Calculated properties

- YScGaN3 in I4mm: revPBE theoretical bandgap 0.55 eV